Calculated properties

An F atom (bonded to C; F-C 1.38 Å; one of 2 alike) of intact adsorbed hexafluorobutadiene on bare alpha-Al2O3 (0001) (surface coverage 0.73 nm⁻²) was studied in HSE06 ΔSCF on r²SCAN+rVV10 geometries (remark: not checked against measurements), where its F 1s CLS (ref. F bonded to C in C4F6 gas, heavy-neighbour distance 1.31 Å) equals -3.75 eV.
CO adsorbed on OH-terminated amorphous InGaZnO4 (6.9 OH nm⁻²) (coverage 0.86 per nm², reacted: CHO2 (with OH from the surface, on In and Zn)) was studied in ωB97M-V//r²SCAN+rVV10 (remark: not checked against measurements; one small patch, and a learned potential made the glass; the surface is metastable, as it has a lower form; other products may be lower), where its E_ads for reactive adsorption from the gas phase (negative if exothermic) equals -0.21 eV.
Within DFT-r2SCAN, a Nb substitutional on Hf in monoclinic hafnia is found to have a niobium Bader net charge at a total defect charge of +1 of 2.89 e, a niobium Bader net charge at a total defect charge of 0 of 2.52 e, a niobium Bader net charge at a total defect charge of -1 of 2.11 e and a niobium Bader net charge at a total defect charge of -2 of 1.89 e.
Within ωB97M-V//ωB97X-D3(BJ), the gas-phase ion-pair formation e⁻ + AlMe3(thf) → AlMe3⁻ + THF⁺ + e⁻ (thf: tetrahydrofuran) (remark: not checked against measurements) is found to have an Eth (thermochemical, 0 K) of 10.39 eV.